DFT results

formula & case & theory & remark & kinetic energy of the departing fragment along the normal (at 14.71 fs) [eV] & kinetic energy of the departing fragment along the normal (at 27.79 fs) [eV] & kinetic energy of the departing fragment along the normal (at 45.26 fs) [eV] & kinetic energy of the departing fragment along the normal (at 63.25 fs) [eV] & kinetic energy of the departing fragment along the normal (at 81.25 fs) [eV] & kinetic energy of the departing fragment along the normal (at 102.25 fs) [eV] \\
\hline
reconstructed m-HfO2(001) with S_O substitutions at 8.5 nm⁻², introduced after reconstruction of the bare surface & recoil ejection of Hf from the surface, kick along the outward normal to the Hf atom, which has 2 Hf-O and 4 Hf-S bonds to the surface and lies 1.38 Å below the highest atom, 1.06 nm² cell at 0 K, one trajectory after a recoil of 14.1 eV, the departing fragment being the kicked atoms with any ligands that hung on them, less any that have broken away & r2SCAN molecular dynamics & may be off, as the trajectory didn't conserve energy well & 12.05 & 9.56 & 8.03 & 6.99 & 5.84 & 5.01 \\